Formula & Space group & Case & experiment & Theory & Remark & Result \\
\hline
La8Ge5Se & I-4 & - & - & r2SCAN & - & crystallographic density D$_x$ 6.33 g/cm^3; formation energy ΔE$_{cp}$ relative to the most competing phases 27 meV per atom; E$_{coh}$ 4.93 eV atom⁻¹; total density of states (TDOS) at E$_F$ 1.03 per eV per atom \\
NbSb$_3$O$_8$ & P$\bar{1}$ & - & - & r2SCAN & - & shallow-acceptor binding energy (hydrogenic effective-mass model) 23.5 meV; effective acceptor Bohr radius a$_A$ 8.2 Å; hydrogenic donor binding energy 6.7 meV; orbit radius of a donor electron in the hydrogenic model 28.8 Å; effective static dielectric constant seen by a point charge 38.4 \\
CaAs2 & P21/m & (001) surface & - & r²SCAN+rVV10 & - & specific surface energy 0.69 J m-2 \\
Y$_2$HfMo$_2$Ge$_4$ & P2$_1$/c & - & - & r2SCAN & - & volume per atom 18.5 Å3/atom \\
Ga3SbO6F2 & P-31c & - & - & G₀W₀@r²SCAN & - & one-shot GW band gap 5.51 eV \\
Li3Ta8Ir8Al3Sn5 & R3m & - & - & r2SCAN & - & enthalpy of formation -0.67 eV atom⁻¹ \\
Cu$_2$Ta$_3$HS$_6$ & P6$_3$/mcm & - & - & HSE06 & - & calculated bandgap energy 0.51 eV \\
TiVRe$_{10}$N$_6$ & R3m & - & - & r2SCAN & - & volume per atom 11.2 Å3/atom \\
RbZnH$_2$(001) slab & P4/mbm & - & - & r²SCAN+rVV10 & - & specific surface energy 0.22 J m-2 \\
W$_{31}$N$_{48}$ & Amm2 & - & - & r2SCAN & the magnetic order is undecided & largest local moment 0.05 μB; saturation magnetization 0.01 T; abs(P(E$_F$)) 14 % \\
Ni4GeSi3 & Pm & - & - & r2SCAN & - & crystallographic density D$_x$ 6.62 g/cm^3; formation energy ΔE$_{cp}$ relative to the most competing phases 23 meV per atom; total density of states (TDOS) at E$_F$ 0.26 per eV per atom \\
Ta$_5$CN$_4$(011) slab & Amm2 & - & - & r2SCAN & - & specific surface energy 3.00 J m-2 \\
PdAl$_{16}$Ti$_7$O$_{40}$(101) slab & Pmm2 & - & - & r2SCAN & may be polar & specific surface energy 1.05 J m-2 \\
Sr$_2$SnSe$_4$ & Ama2 & - & - & r²SCAN+rVV10 & - & crystallographic density D$_x$ 4.79 g/cm^3; formation energy ΔE$_{cp}$ relative to the most competing phases 13 meV per atom; E$_{coh}$ 4.12 eV atom⁻¹ \\
CsRbAgNbS4 & C2/c & (010) surface, against: InP & - & r²SCAN+rVV10 & about 0.4 eV more on a face of like energy & ionisation energy I at the semilocal level 4.67 eV; electron affinity χ from a semilocal functional 2.18 eV \\
Y$_4$Pt$_9$Al$_{24}$(010) slab & C2/m & - & - & r2SCAN & - & work function Φ 4.29 eV \\
CoMn$_2$V$_3$O$_8$(0001) slab & R$\bar{3}$m & - & - & RPBE & - & adsorption energy of intact CO$_2$ (RPBE) -0.72 eV \\
YIr$_3$Sn$_2$ & R3m & - & - & r2SCAN & - & crystallographic density D$_x$ 12.69 g/cm^3; E$_{coh}$ 5.77 eV atom⁻¹; total density of states (TDOS) at E$_F$ 0.531 per eV per atom \\
MoO3 & Pnma & - & MoO3 (rhombic, Pnma): density = 4.7 g/cm³ & r²SCAN+U & - & crystallographic density D$_x$ 4.24 g/cm^3; formation energy ΔE$_{cp}$ relative to the most competing phases 53 meV per atom \\
WCoB(210) slab & Pnma & - & - & RPBE & - & adsorption energy of intact N$_2$ (RPBE) -0.53 eV \\
PrNi$_9$In$_2$ & P4/mbm & - & - & r2SCAN & 4f moments left out & largest local moment 0.62 μB; saturation magnetization 0.00 T; abs(P(E$_F$)) 0.00 %; energetic preference for ferromagnetism over the lowest-lying alternative ordering -8 meV per magnetic atom \\
Ti3W7N12 & P-31m & - & - & r2SCAN & - & enthalpy of formation -0.79 eV atom⁻¹ \\
Rb$_5$Ba$_3$WSb$_3$O$_{16}$ & P1 & - & - & r2SCAN & - & G 20 GPa; modulus of elasticity in tension 50 GPa \\
MoONH & P3m1 & - & - & r²SCAN+rVV10 & - & enthalpy of formation -1.22 eV atom⁻¹ \\
Ti$_4$Ta$_3$Hg$_2$B$_{12}$ & P$\bar{3}$m1 & - & - & LDA & - & magnetic moment per atom 0.00 μ_B/atom \\
GdAg8Hg15ZnB7Se32 & P-4 & - & - & r2SCAN & the magnetic order is undecided & largest local moment 7.01 μB; saturation magnetization 0.05 T; energetic preference for ferromagnetism over the lowest-lying alternative ordering 0.0 meV per magnetic atom \\
FeB-type YPt & - & - & - & PBEsol & - & crystallographic density D$_x$ 11.00 g/cm^3; formation energy ΔE$_{cp}$ relative to the most competing phases -91 meV per atom; total density of states (TDOS) at E$_F$ 0.57 per eV per atom \\
BiGeTe3 & R-3 & - & - & r²SCAN+rVV10 & - & B$_0$ 24 GPa \\
TiVO4 & C2221 & - & - & r²SCAN+U & - & crystallographic density D$_x$ 4.01 g/cm^3; formation energy ΔE$_{cp}$ relative to the most competing phases 30 meV per atom \\
Fe3GaB4 & Pmmm & - & - & r2SCAN & - & crystallographic density D$_x$ 6.78 g/cm^3; formation energy ΔE$_{cp}$ relative to the most competing phases 122 meV per atom; E$_{coh}$ 5.28 eV atom⁻¹; total density of states (TDOS) at E$_F$ 0.28 per eV per atom \\
LiCuAl & P$\bar{3}$m1 & - & - & r2SCAN & - & crystallographic density D$_x$ 4.08 g/cm^3; formation energy ΔE$_{cp}$ relative to the most competing phases 66 meV per atom; E$_{coh}$ 3.19 eV atom⁻¹; total density of states (TDOS) at E$_F$ 0.22 per eV per atom \\
UTiNi$_2$H$_6$(102) slab & Amm2 & - & - & RPBE & - & RPBE ΔE$_{ads}$(*H) -0.81 eV; RPBE ΔE$_{ads}$(*N) -1.59 eV; ΔE_H* − ΔE_N* (RPBE) 0.78 eV \\